Simulation summary

Within GGA-PBEsol, the band of the bend of OH bonded to Mo (one mode per cell) at the reacting site after the step O-MoCl4* + H2O → O-MoCl3(OH)* + HCl (earlier: MoCl5 binds at O-H and loses Cl as HCl) on OH-terminated α-Al₂O₃(0001) with 15.3 bridging OH nm⁻² (1.4 nm² cell) (remark: not checked against measurements; the product may have lower forms) is found to have an IIR per cell (E ⊥ surface) of 2.5 km/mol. Within CCSD(T)//ωB97X-D3(BJ), the gas-phase dissociative electron attachment e⁻ + SiPhF2 → SiPhF⁻ + F (remark: not checked against measurements) is found to have a thermodynamic energy threshold E_thr at 0 K of 4.21 eV. The recoil ejection of SiBr from the surface of (100) face of silicon, 2×1 reconstructed and covered with one hydrogen per dimer atom, after 3.4 hydrogen atoms per square nanometer are swapped for bromine (kick along the outward normal to the group SiBr as a whole, which has 3 Si-Si bonds to the surface and whose Si lies 2.07 Å below the highest atom, 1.18 nm² cell at 0 K, one trajectory after a recoil of 19.03 eV) was studied in r2SCAN molecular dynamics, where its restoring force on SiBr at 9.03 fs equals 3.37 eV/Å, its restoring force on SiBr at 18.41 fs equals 4.55 eV/Å, its restoring force on SiBr at 28.05 fs equals 3.92 eV/Å, its restoring force on SiBr at 38.02 fs equals 2.67 eV/Å, its restoring force on SiBr at 50.13 fs equals 1.66 eV/Å and its restoring force on SiBr at 60.99 fs equals 1.70 eV/Å. the gas-phase reaction TaCl5(AsH3) → TaCl5 + AsH3 was studied in a collision-limit estimate on CCSD(T)//PBE0-D3(BJ) (remark: not checked against measurements), where its log10 k∞ (s⁻¹), upper bound, 200 °C equals 12.2. An O atom (bonded to 2 Ga and 1 Zn at 1.84 to 1.88 Å) in amorphous InGaZnO_x (In/Ga/Zn molar ratio 1/2/1) (defect-free, quenched sample 8) was studied in HSE06 on r2SCAN geometries (remark: such values missed their lab check; a learned potential made the glass), where its ¹⁷O quadrupole coupling constant (C_Q) equals 6.13 MHz. The reaction NH2* → NH* + H* (ligand's decomposition on a metal; following NH3 → NH2* + H) on clean Ir(111) (1.02 nm² cell) was studied in r2SCAN+rVV10 (remark: not checked against measurements), where its reaction energy equals -0.08 eV. An F atom (in F5Mo; bonded to Mo; F-Mo 1.82 Å; one of 3 alike) of reacted MoF6 (split into F5Mo (on O and Sn) and F (on Sn)) on bare SnO₂ rutile (110) surface (coverage 0.78 per nm²) was studied in HSE06 ΔSCF on r2SCAN+rVV10 geometries (remark: not checked against measurements; other products may be lower; less sure, as electrons probably drifted into a level that the hole pulls down), where its EB(F 1s) − EB(F 1s, F bonded to Mo in MoF₆ gas) equals -1.10 eV. Within r2SCAN+rVV10, the reaction O-AlMe2* + glycol → O-AlMe(OCH2CH2OH)* + CH4 (co-reactant's ligand exchange; following O-H* + AlMe3 → O-AlMe2* + CH4; the grafted Al is bonded to one O and one OH of the surface) on hydroxylated α-cristobalite SiO₂(101) (single silanols, 4.9 OH/nm²) (1.63 nm² cell) (remark: not checked against measurements; includes a rearrangement of the surface) is found to have a reactant adsorption energy (negative if bound) of -1.30 eV. Within RPBE//rev-vdW-DF2, dissociation of adsorbed RuF₅ into RuF₄* and F* on the Ru/Si-terminated (110) surface of CsCl-type RuSi at a H precoverage of 10.3 nm⁻² (0.97 nm² cell) (remark: the layer rearranges into a higher form than its reference, and a lower one may exist; it may split as it lands; the barrier may be far too high, as the path may not begin at the reactant's lowest pose; the barrier may be far too high, as the top wasn't joined to the reactant; no saddle, as the path falls straight to the products) is found to have an activation energy along the proposed path, from the adsorbed reactant of 0.66 eV. Within HSE06 on r2SCAN geometries, GaSb (F-43m) with C on 6.25% of the Ga sites (1.1×10²¹ cm⁻³) (periodic array of neutral dopants, at the undoped r2SCAN+rVV10 lattice, no spin-orbit coupling) (remark: not checked against measurements; its carriers are neither clearly free nor bound) is found to have a calculated mean energy of the majority-spin in-gap impurity band above the valence band maximum of 0.66 eV, a calculated minimum energy E_min of the impurity-derived majority-spin gap states (vs. VBM) of -0.01 eV, a calculated in-gap IB maximum, E_max − Ev (majority spin) of 0.79 eV, an electron filling of the in-gap majority-spin dopant band of 75 %, a C contribution to the majority-spin impurity band in the band gap of 13 % and a combined contribution of the sites adjacent to the C dopant to the spin-majority defect band in the gap of 42 %. Within r2SCAN+rVV10 on rescaled r2SCAN geometries, C trapped at a vacancy in Hf (P63/mmc) (C next to 6 Hf, including the vacancy's formation, C taken from diamond) (remark: not checked against measurements; a site further from the vacancy may bind it more) is found to have a dissolution energy neglecting zero-point vibrations of 0.58 eV. Within LC-ωPBE-D3(BJ)/SMD//B3LYP-D4, the aqueous cleavage of the Si-Sb bond of SiH2(OH)-SbH2 (a cluster model of antimony-doped silicon) by HF2⁻ with NH4⁺ (3 further explicit waters, etchant at 1 mol/L, its parts already together, associative path) (remark: this method missed its lab check) is found to have a Gibbs free energy of association of the separated reactants into the reactant complex at 25 °C of 21.7 kJ/mol, a ΔG‡(TS1) vs. separated reactants (Si–F formation, 25 °C) of 47.6 kJ/mol, a Gibbs energy change from the separated reactants to the first intermediate (adduct) at 25 °C of 34.7 kJ/mol, a Gibbs free energy of TS2 (Si–Sb bond cleavage) relative to the separated reactants at 25 °C of 43.6 kJ/mol, a free energy of intermediate 2, with the bond cleaved and a new group on the centre, relative to the isolated reactants at 25 °C of 34.4 kJ/mol and a Gibbs energy ΔG of the post-reactive complex relative to the reactants at infinite separation (25 °C) of -69.9 kJ/mol. Within r2SCAN on HSE06 geometries, Co substituting for Ga (CoGa) in AsGa (charge -1, spin 3/2, about Td symmetry, nucleus: Ga with 4 As at 2.45 to 2.46 Å, 8.01 Å from the atom with the most spin, mean of 12 alike) is found to have an integrated spin magnetization in the atom's Voronoi volume of 0.003 electrons. Within r2SCAN on HSE06 geometries, Fe on Hf's site in HfSiO4 (I41/amd) (charge -2, spin 2, about D2d symmetry, nucleus: Si with 4 O at 1.60 to 1.64 Å, 2.99 Å from the atom with the most spin, mean of 2 alike) is found to have an integrated spin magnetization in the atom's Voronoi volume of 0.001 electrons. Within r2SCAN-D4//ωB97X-D3(BJ), the gas-phase formation of AlHF₂ and GeH₃F from AlF₃ and GeH₄ via ligand exchange (remark: not checked against measurements) is found to have a heat of reaction ΔH at 298 K of 114.9 kJ/mol. Within r²SCAN, an O atom (bonded to 1 Ga and 3 Zn; 3.72 Å from the defect) at interstitial H (charge +1; as a hydroxyl; nearest metals Ga at 2.4 Å, Ga at 2.4 Å, Ga at 2.6 Å, Ga at 2.9 Å and Ga at 2.9 Å) in amorphous gallium-zinc oxide (2:1 Ga:Zn) (remark: not checked against measurements; a learned potential made the glass; includes a lasting rearrangement of the glass; without the cell's charged background, about 0.2 eV higher per unit of positive charge; with the core hole its sign may differ) is found to have an initial-state O 1s core-level binding energy shift relative to the O average in the defect-free film of 0.66 eV and an initial-state O 1s core-level shift (CLS) from the same atom's binding energy in the pristine structure of 0.25 eV. Within r2SCAN on r2SCAN+rVV10 geometries, a surface Hf atom (bonded to 4 O, and to 2 O of the adsorbate; 0.7 Å below the adsorbate-free surface's top heavy atom) beside reacted hexafluoroacetylacetone (enol) (split into C5HF6O2 (on Hf and O) and H (on O)) on clean (001) face of HfO₂ in the monoclinic phase (coverage 0.95 per nm²) (remark: the surface is metastable, as it has a lower form; other products may be lower) is found to have a Bader effective charge of hafnium in the ground state of 2.61 e and a q_Bader(Hf) with the core hole (hole charge included) of 2.75 e. A Zn atom (bonded to 4 O; 2.67 Å from the defect) at an O vacancy holding one H (charge +1; as H on metal; the missing O was bonded to 4 Zn; nearest metals Zn at 1.9 Å, Zn at 2.0 Å, Zn at 2.2 Å, Zn at 2.3 Å and Zn at 2.7 Å) in amorphous indium-zinc oxide (1:5 In:Zn) was studied in LAK on r2SCAN geometries (remark: such values missed their lab check; a learned potential made the glass), where its C_Q(⁶⁷Zn) equals 11.1 MHz. Within r²SCAN, V_O + N near the interface of a-SiO₂ on a-InGaZnO₄ (2.2 Å into the amorphous InGaZnO4 from interface 2) (remark: one site in one model; shallow levels aren't counted; the passivant doesn't stay bonded at the defect; includes a wider rearrangement of the stack; a more oxidized form may be more stable) is found to have a lowest-formation-energy charge state with the Fermi level at the valence band edge of amorphous InGaZnO₄ of 5 e and a charge state of lowest formation energy at the conduction band minimum of amorphous InGaZnO₄ of -1 e. Within binary-encounter-Bethe (BEB) theory on G0W0 levels//ωB97X-D3(BJ), gaseous Rh(MeCp)(cod) (name: (1,5-cyclooctadiene)(methylcyclopentadienyl)rhodium) (remark: not checked against measurements) is found to have a total ionization cross section at an incident electron energy of 8 eV of 0.278 Å², a total ionization cross section at an incident electron energy of 10 eV of 1.97 Å², a total ionization cross section at an incident electron energy of 12 eV of 4.44 Å², a total ionization cross section at an incident electron energy of 15 eV of 9.72 Å², a total ionization cross section at an incident electron energy of 20 eV of 19.5 Å² and a total ionization cross section at an incident electron energy of 30 eV of 33.1 Å². HCOOH adsorbed on hydroxylated wurtzite ZnO(0001), with 5.6 bridging OH per nm² (coverage 0.92 per nm², reacted: split into OH (on Zn) and CHO (on O and Zn), 1 C-O bond opened) was studied in RPBE-D3//r2SCAN+rVV10 (remark: not checked against measurements; the slab has an unscreened polarization field; other products may be lower), where its reactive adsorption energy relative to the gas-phase molecule (negative = exothermic) equals -1.89 eV. Within r²SCAN, Cr migration by the vacancy mechanism in IrAl (Pm-3m) (on Al's site, paired with a vacancy of Al) is found to have a chromium Bader net charge in the minimum-energy state of 1.05 e, a magnetic moment of Cr in the lowest-energy state of 2.88 μ_B, a ΔV_rel (ground state) of -6.1 Å3, a shortest Cr-Ir distance in the lowest-energy state of 2.59 angstrom and a shortest Cr-Al distance in the lowest-energy state of 2.96 angstrom. Within r²SCAN, Ca at the Mo(001)/TiN(001) coincidence interface (one solute atom per 0.79 nm², matched at 8:9 surface cells, rotated by 45°, TiN strained by -0.7% and -0.7%) (remark: not checked against measurements; an idealized interface, with no sites tried inside the TiN) is found to have a solute segregation energy to the lowest-energy site from a substitutional site in bulk Mo (negative if bound) of -2.53 eV. H₂O₂-mediated cleavage of the W–N bond in aqueous solution (O–O bond preserved, oxidised tungsten nitride surface modelled as a WO₂(OH)-NHWO₂OH cluster) (3 further explicit waters, etchant at 1 mol/L, a path on which the metal first binds the new group) was studied in r2SCAN-D4/SMD//B3LYP-D4 (remark: this method missed its lab check; includes the metal's uptake of water; the metal may hold too few waters; forms with a further bridge, which can be much lower, were left out), where its Gibbs free energy of association of the separated reactants into the reactant complex at 25 °C equals -41.1 kJ/mol, its ΔG‡(TS1) vs. separated reactants (W–O formation, 25 °C) equals -36.4 kJ/mol, its relative free energy of the pre-cleavage intermediate carrying a new non-aqua ligand on the metal (25 °C, sum of isolated reactants set to zero) equals -47.7 kJ/mol, its Gibbs free energy of TS2 (W–N bond cleavage) relative to the separated reactants at 25 °C equals -27.1 kJ/mol and its Gibbs energy ΔG of the post-reactive complex relative to the reactants at infinite separation (25 °C) equals -137.4 kJ/mol. rutile-type TiO₂ with 1 Zn and 2 Ta substituted on the Ti sublattice per 16-formula-unit cell (lowest arrangement found, stress-free, space group Cm, the ideal rutile cell's axes a ≤ b, single domain at 0 K and fixed strain) was studied in r2SCAN+rVV10 with PBEsol's Born charges and ε∞ (remark: this method missed its lab check; the rutile cell can't hold a distortion that may lower it; functionals disagree on how polar it is; the cell is polar, so this may be a frozen ferroelectric's response; undoped rutile TiO2 comes out much too soft), where its smallest principal static dielectric constant εs,min equals 145, its intermediate principal static dielectric constant equals 229 and its max. principal static k-value equals 385. Within harmonic transition-state theory on r2SCAN+rVV10//rev-vdW-DF2, C₂H₅* → CH₃CH* + H*, Al/Cu-terminated η2-CuAl(001), axes b < c < a (remark: the same calculation in rev-vdW-DF2 missed its lab check on barriers) is found to have a log10(k1/s⁻¹), forward step, T = 200 °C of -5.5, a log10(k1/s⁻¹), forward step, T = 300 °C of -2.4, a log10(k1/s⁻¹), forward step, T = 400 °C of -0.1 and a base-10 logarithm of the per-site reverse rate constant in s⁻¹ at 300 °C and unit coverages of 3.5. Within harmonic transition-state theory on RPBE//rev-vdW-DF2, the reaction MoHCp(CO)3* → MoHCp(CO)2* + CO* on Mo(110) precovered with 9.1 CO per nm² (1.75 nm² cell) (remark: the saddle has no imaginary mode on a rigid slab; any barrier to entering the layer is left out; may be too fast, as any rise to the separated fragments isn't counted) is found to have a log10(reaction probability per collision from the gas) at 300 °C, site blocking by the layer ignored of -5.0. Within LAK on r2SCAN geometries, an O atom (bonded to 1 In, 1 Ga and 1 Zn; to 1 In, 1 Ga and 2 Zn without the defect; 3.56 Å from the defect) at interstitial H (charge +1; as a hydroxyl; nearest metals Zn at 2.3 Å, Zn at 2.4 Å, Zn at 2.5 Å, Ga at 2.6 Å and In at 2.9 Å) in a-InGaZnO₄ (cooling rate 3 K/ps) (remark: such values missed their lab check; a learned potential made the glass; includes a lasting rearrangement of the glass) is found to have a ¹⁷O quadrupole coupling constant (C_Q) of 4.20 MHz. N substituting for O (NO) in monoclinic O₂Zr (P2₁/c) (on the O site with 4 Zr neighbours at a mean 2.21 Å, net spin 1 μB at charge 0 and 0 μB at charge -1, in a metastable form at charge 0) was studied in r²SCAN (remark: one charge is never the lowest (negative U); such barriers missed their lab check, and real ones can be far lower), where its classical barrier to electron trapping by the defect in charge state 0, from configuration-coordinate curves equals 1.15 eV. rock salt Zn0.67Mg0.33O with S on 2.08% of the anion sites (stress-free, one quasi-random Zn32Mg16O47S cell) was studied in r²SCAN (remark: not checked against measurements), where its unit-cell dimension a equals 4.268 angstrom. Within RPBE//rev-vdW-DF2, *N₂O → *NO + *N on CO*-precovered Rh(111), 9.9 CO* nm⁻² (1.01 nm² cell) (remark: not checked against measurements) is found to have an energy of reaction with all species adsorbed separately of -0.29 eV. Within optB88-vdW//rev-vdW-DF2, the H-transfer step from adsorbed CH₃C(CH₃)OH to the Pt(111) surface, CH₃C(CH₃)OH* → CH₃C(CH₃)O* + H* (remark: not checked against measurements) is found to have an energy of reaction with all species adsorbed separately of 0.19 eV.